According to r2SCAN ΔSCF, the metal atom (of those within 4 Å) whose 1s level changes most at interstitial H (charge +1) in melt-quenched amorphous InGaZnO4 (quench rate 270 K/ps) (remark: not checked against measurements; a learned potential made the glass; most sites include a lasting rearrangement of the glass) has an In 3d ΔBE spread (1σ over the 9 selected sites that are In) of 0.23 eV.

According to HSE06, Zn at the Si position in 4H-SiC (No. 186) (hexagonal Si site, spin moment 1 μB in charge state -1 and 0 μB in charge state -2) (remark: such energies were too low in their lab check) has an E_em^vert (e⁻ capture, initial q = -1) of 1.49 eV, an optical ionization energy (vertical) for electron detrapping from charge -2 of 2.23 eV, a vertical photoluminescence energy for hole capture at charge -2 of 0.91 eV and a vertical optical transition energy for hole ionization at q = -1 of 1.65 eV.

At the HSE06 ΔSCF on r2SCAN geometries level, Ca on Ga's site next to interstitial F in wurtzite GaN (P63mc) (charge -2, atom: N with 3 Ga at 1.86 to 1.92 Å and 1 Ca at 2.29 Å, 2.3 Å from the defect) (remark: such values missed their lab check) shows a N 1s core-level binding energy shift from the defect-free crystal of -2.00 eV.

According to r²SCAN, an O atom (bonded to 2 In and 1 Ga; 3.01 Å from the defect) at an O vacancy with one H 2.6 Å away (charge -1; as H on metal; the missing O was bonded to 3 In; the metals nearest to the vacant site are In at 1.6 Å, In at 2.2 Å, In at 2.5 Å, In at 2.8 Å and Ga at 3.0 Å) in a-InGaO (In:Ga = 3:1) (remark: not checked against measurements; a learned potential made the glass; it may ionize in a larger cell; metals trap two of the electrons, and in HSE06 such forms are almost never as stable as charge +1; without the cell's charged background, about 0.2 eV higher per unit of positive charge; with the core hole its sign may differ) has an initial-state O 1s core-level shift (CLS) from the mean O binding energy in the defect-free film of 0.30 eV and an initial-state O 1s core-level binding energy shift relative to the same atom in the defect-free structure of 0.20 eV.

At the r²SCAN level, an H at an O vacancy site in amorphous In Ga oxide with In and Ga in the atomic ratio 1:2 (two H–Ga bonds (1.72 Å, 1.75 Å), first O neighbour of H at 2.48 Å, defect in the -1 charge state) (remark: a learned potential made the glass; this method's wavenumbers just missed their lab check) shows a highest harmonic vibrational frequency of H of 1614 1/cm and a Bader charge of H of -0.50 e.

According to PBEsol on HSE06 geometries, the complex formed by N at the O position and Li at the Mg position in MgO (No. 225) (charge 0, spin 1, about C2v symmetry, nucleus: O with 6 Mg at 2.09 to 2.14 Å, 2.92 Å from the atom with the most spin, mean of 2 alike) has a ¹⁷O Fermi contact term of -2.59 MHz, an A_dip(¹⁷O) (A∥ = A_iso + 2A_dip) of -5.43 MHz, a ¹⁷O quadrupole coupling constant of -1.15 MHz and a spin density integrated over the atom's Voronoi cell of 0.065 electrons.

At the HSE06 level, a Hf atom (bonded to 1 H at 2.06 Å and 7 O at 2.08 to 2.48 Å; bonded to the added H; 4.0 Å into the monoclinic HfO2 from the interface) at interstitial H (charge -1; 4.2 Å into the monoclinic HfO2 from the interface) in a stack of m-HfO2(001)/a-SiO2 heterostructure (remark: one small model of the interface) shows an IAO partial charge on Hf in the ground state of 1.48 e.

According to rev-vdW-DF2, HfH(NH2)CpCl adsorbed on Hf/N-terminated HfN(100) (remark: this method missed its lab check) has an energy of formation from Hf(s), CH4(g), HCl(g), NH3(g) and H2(g) of -0.90 eV.

At the ωB97M-V/C-PCM//B3LYP-D4 level, the reaction SiF3(SiH2CH3) + H2O → SiH3(CH3) + SiF3(OH) in aqueous solution (in pure water, 1 M undissociated molecules, continuum solvation only) (remark: checked against only a few measurements) shows a Gibbs free energy of reaction at 25 °C of -123.6 kJ/mol.

According to HSE06, Pt at the Y position in rhombohedral YOF (No. 166) (remark: spin-orbit coupling matters here, and is left out; less sure for a partly filled d or f shell; the host's gap may be too narrow) has a (2+/+) level relative to the valence band maximum of 1.31 eV, a (2+/+) level's depth below the conduction band minimum of 5.33 eV, a (+/0) level relative to the valence band maximum of 1.58 eV, a donor ionization energy (+/0) of 5.06 eV, an acceptor ionization energy (0/-) of 1.97 eV and a (0/-) level's depth below the conduction band minimum of 4.67 eV.

At the HSE06 on r2SCAN+rVV10 geometries level, the antipolar Pbca phase of ZrO2 with Ba and Nb substituted on 3.12% and 6.25% of the cation sites, respectively (0 GPa, Zr29Nb2BaO64 quasirandom supercell, single configuration) (remark: not checked against measurements) shows an energy above the polar orthorhombic phase (Pca2_1) of -7.9 meV per formula unit.

At the PBEsol ΔSCF on r2SCAN+rVV10 geometries level, a Sn atom (in I3Sn; bonded to 3 I, and to 2 O of the surface) of the adsorbed product of the step O-H* + SnI4 → O-SnI3* + HI on hydroxylated wurtzite ZnO(0001), with 5.6 bridging OH per nm² (coverage 0.92 per nm²) (remark: its lab check passed, but had no case like this; the slab has an unscreened polarization field; the slab's own field lowers the top's lines by roughly 0.2 eV against the substrate's; its calibration, in a metal, may not carry over; the product may have lower forms; less sure, as electrons probably drifted into a level that the hole pulls down) shows a Sn 3d5/2 binding energy (referenced to the vacuum level of the adsorbate-free surface, calibrated to one measured line) of 490.13 eV.

At the RPBE//rev-vdW-DF2 level, the surface reaction (CH3)3CNH2_ads → CH3C(CH2)(CH3)NH2_ads + H_ads on Rh(111) with 3.0 × 10¹⁴ cm⁻² of preadsorbed CH2CHCH2 (1.01 nm² surface supercell) (remark: any barrier to entering the layer is left out) shows an energy of the activated complex relative to the reactant in the gas phase of 2.40 eV.

At the r2SCAN ΔSCF on r2SCAN+rVV10 geometries level, a C atom (bonded to 3 H and N; one of 3 alike) of intact adsorbed AlH3(NMe3) on Ru(0001) surface with a monolayer of hydrogen adsorbed at fcc hollow sites (θ = 0.99 nm⁻²) (remark: not checked against measurements) shows an initial-state part of the C 1s shift (relative to C bonded to 3 H and N in gaseous AlH3(NMe3), after adding the adsorbate-free surface's work function) of 1.23 eV.

At the r²SCAN level, an O atom (bonded to 3 In; 2.54 Å from the defect) at an O vacancy holding one H (charge -1; as H on metal; the missing O was bonded to 4 In; nearest metals In at 1.9 Å, In at 2.2 Å, In at 2.4 Å, In at 2.4 Å and In at 3.4 Å) in amorphous In2O3 (remark: not checked against measurements; a learned potential made the glass; it may ionize in a larger cell; metals trap two of the electrons, and in HSE06 such forms are almost never as stable as charge +1; includes a lasting rearrangement of the glass; without the cell's charged background, about 0.2 eV higher per unit of positive charge; with the core hole its sign may differ) shows an initial-state O 1s core-level shift (CLS) from the mean O binding energy in the defect-free film of -0.27 eV and an initial-state O 1s core-level binding energy shift relative to the same atom in the defect-free structure of -0.01 eV.

At the r²SCAN level, Al on Si's site next to interstitial H in α-quartz SiO2 (P3221) (net spin 1 μB at charge -1 and 0 μB at charge -2) (remark: one charge is never the lowest (negative U); the pair isn't bound at some charges; such energies were too low in their lab check) shows an optical ionization energy (vertical) for electron detrapping from charge -2 of 3.97 eV and a vertical photoluminescence energy for hole capture at charge -2 of 2.64 eV.